Computed values

Formula  Space group  Theory  Result
Sc₄Te₄Se  C2/m  r2SCAN+rVV10  electric field gradient Vzz at Se -1.56 ×10²¹ V/m²; (Vxx − Vyy)/Vzz at the Se site 0.63
Ag4In2Ga5  Immm  DFT-r2SCAN  electric field gradient Vzz at Ag 2.87 ×10²¹ V/m²; (Vxx − Vyy)/Vzz at the Ag site 0.11; electric field gradient Vzz at In 3.79 ×10²¹ V/m²; (Vxx − Vyy)/Vzz at the In site 0.50; size of the In NMR quadrupolar coupling CQ 70.8 MHz; highest-frequency In NQR line 11.6 MHz
SnWO4  P21/c  DFT-r2SCAN  electric field gradient Vzz at Sn -16.4 ×10²¹ V/m²; (Vxx − Vyy)/Vzz at the Sn site 0.12; electric field gradient Vzz at W -16.9 ×10²¹ V/m²; (Vxx − Vyy)/Vzz at the W site 0.35
Pd₇Bi₂Te₂  C2/m  DFT-r2SCAN  electric field gradient Vzz at Bi -64.7 ×10²¹ V/m²; (Vxx − Vyy)/Vzz at the Bi site 0.23; size of the Bi NMR quadrupolar coupling CQ 660 MHz; highest-frequency Bi NQR line 110 MHz; electric field gradient Vzz at Te -18.4 ×10²¹ V/m²; (Vxx − Vyy)/Vzz at the Te site 0.74
Ta₄Mo  I4/m  DFT-r2SCAN  electric field gradient Vzz at Ta -0.78 ×10²¹ V/m²; (Vxx − Vyy)/Vzz at the Ta site 0.46; size of the Ta NMR quadrupolar coupling CQ 59.7 MHz; highest-frequency Ta NQR line 12.5 MHz; electric field gradient Vzz at Mo -2.09 ×10²¹ V/m²; (Vxx − Vyy)/Vzz at the Mo site 0.00
LiTlCoF₆  P4₂nm  r2SCAN+U  electric field gradient Vzz at Co -9.88 ×10²¹ V/m²; (Vxx − Vyy)/Vzz at the Co site 0.14; size of the Co NMR quadrupolar coupling CQ 100 MHz; highest-frequency Co NQR line 21.5 MHz
TiNb₄B₆  Cmmm  DFT-r2SCAN  electric field gradient Vzz at Ti -2.22 ×10²¹ V/m²; (Vxx − Vyy)/Vzz at the Ti site 0.72; size of the Ti NMR quadrupolar coupling CQ 13.3 MHz; highest-frequency Ti NQR line 2.69 MHz
Ag₂CoBr₄  I4̄2m  r2SCAN+U+rVV10  electric field gradient Vzz at Br -14.8 ×10²¹ V/m²; (Vxx − Vyy)/Vzz at the Br site 0.23; size of the Br NMR quadrupolar coupling CQ 110 MHz; highest-frequency Br NQR line 55.6 MHz
Y₃Zn₂Al₃  Cmcm  DFT-r2SCAN  electric field gradient Vzz at Zn 2.78 ×10²¹ V/m²; (Vxx − Vyy)/Vzz at the Zn site 0.13; size of the Zn NMR quadrupolar coupling CQ 8.21 MHz; highest-frequency Zn NQR line 2.45 MHz
Cu₂Fe₃Ti(PO₄)₆  P1  r2SCAN+U  electric field gradient Vzz at Ti -3.61 ×10²¹ V/m²; (Vxx − Vyy)/Vzz at the Ti site 0.53; size of the Ti NMR quadrupolar coupling CQ 21.5 MHz; highest-frequency Ti NQR line 4.48 MHz
SrPt4Bi12  Im-3  r2SCAN+rVV10  electric field gradient Vzz at Sr 0.00 ×10²¹ V/m²; electric field gradient Vzz at Bi 9.88 ×10²¹ V/m²; (Vxx − Vyy)/Vzz at the Bi site 0.82; size of the Bi NMR quadrupolar coupling CQ 101 MHz; highest-frequency Bi NQR line 15.9 MHz
CaYPtGa  Amm2  DFT-r2SCAN  electric field gradient Vzz at Ga -6.73 ×10²¹ V/m²; (Vxx − Vyy)/Vzz at the Ga site 0.79; size of the Ga NMR quadrupolar coupling CQ 27.8 MHz; highest-frequency Ga NQR line 15.3 MHz
C₁₀H₁₆CuIN₄S₂  C2/c  r2SCAN+rVV10  electric field gradient Vzz at Cu 8.00 ×10²¹ V/m²; (Vxx − Vyy)/Vzz at the Cu site 0.36; size of the Cu NMR quadrupolar coupling CQ 42.6 MHz; highest-frequency Cu NQR line 21.7 MHz; electric field gradient Vzz at S 22.2 ×10²¹ V/m²; (Vxx − Vyy)/Vzz at the S site 0.53
LaAu₅Ga₂Sn  P4/mmm  DFT-r2SCAN  electric field gradient Vzz at La -1.88 ×10²¹ V/m²; (Vxx − Vyy)/Vzz at the La site 0.00; size of the La NMR quadrupolar coupling CQ 9.39 MHz; highest-frequency La NQR line 2.01 MHz; electric field gradient Vzz at Ga 1.51 ×10²¹ V/m²; (Vxx − Vyy)/Vzz at the Ga site 0.00
La₂NiPt  P2₁/m  DFT-r2SCAN  electric field gradient Vzz at Ni 2.87 ×10²¹ V/m²; (Vxx − Vyy)/Vzz at the Ni site 0.13; size of the Ni NMR quadrupolar coupling CQ 11.2 MHz; highest-frequency Ni NQR line 5.64 MHz
Sr₄AgIn₃  P4/mmm  DFT-r2SCAN  electric field gradient Vzz at Ag -1.41 ×10²¹ V/m²; (Vxx − Vyy)/Vzz at the Ag site 0.00